DFT results

| compound | system | functional | remark | result |
|---|---|---|---|---|
| OH-terminated monoclinic HfO2(-111) (2.3 terminal and 2.3 bridging OH nm⁻²) | tricarbonyl(trimethylenemethane)ruthenium adsorbed on a full inhibitor layer of (dimethylamino)trimethylsilane (bound by SiMe3(NMe2) + H* → SiC3H9* + C2H7N; 3.1 per nm²), 1.31 nm² cell, gas at 10 Pa | transition-state theory on r2SCAN+rVV10 | not checked against measurements; with estimated vibrations | log10 of the equilibrium fractional coverage by the intact molecule, ignoring reactions (250 °C) -10.3 |
| bare TiN(100) | Si2Cl6 adsorbed on a full inhibitor layer of butanethiol (bound by BuSH → C4H9S* + ½ H2; 5.6 per nm²), 1.78 nm² cell, gas at 10 Pa | transition-state theory on rev-vdW-DF2//r2SCAN+rVV10 | not checked against measurements; the reference layer relaxed to a lower form; with estimated vibrations | log10 of the equilibrium fractional coverage by the intact molecule, ignoring reactions (400 °C) -11.4 |
| amorphous SiO2 with 4.1×10¹⁴ OH/cm² | MoCl5 adsorbed on a full inhibitor layer of (dimethylamino)dimethyl(3,3,3-trifluoropropyl)silane (bound by SiMe2(C2H4CF3)(NMe2) + H* → SiC5H10F3* + C2H7N; 2.1 per nm²), 1.45 nm² cell, gas at 10 Pa | transition-state theory on HSE06-D3(BJ)//r2SCAN+rVV10 | not checked against measurements; one patch of a glass that a learned potential made; the slab has a lower form; with estimated vibrations | log10 of the equilibrium fractional coverage by the intact molecule, ignoring reactions (400 °C) -8.4 |
| clean Cu(111) | (cyclopentadienyl)trimethoxohafnium adsorbed on a full inhibitor layer of butanethiol (bound by BuSH → C4H9S* + ½ H2; 6.1 per nm²), 1.48 nm² cell, gas at 10 Pa | transition-state theory on r2SCAN+rVV10 | not checked against measurements; with estimated vibrations | log10 of the equilibrium fractional coverage by the intact molecule, ignoring reactions (250 °C) -11.3 |
| W(110)-(2×1)-O (0.5 ML, threefold hollow sites) | MoCl5 adsorbed, 1.13 nm² cell, gas at 10 Pa | transition-state theory on optB88-vdW//r2SCAN+rVV10 | not checked against measurements | log10 of the equilibrium fractional coverage by the intact molecule, ignoring reactions (250 °C) 0.0 |
| bare Ru(0001) | (tert-butylimido)tris(dimethylamido)tantalum adsorbed on a full inhibitor layer of butanethiol (bound by BuSH → C4H9S* + ½ H2; 5.7 per nm²), less one molecule per cell,, 1.57 nm² cell, gas at 10 Pa | transition-state theory on optB88-vdW//r2SCAN+rVV10 | not checked against measurements; with estimated vibrations | log10 of the equilibrium fractional coverage by the intact molecule, ignoring reactions (250 °C) -6.9 |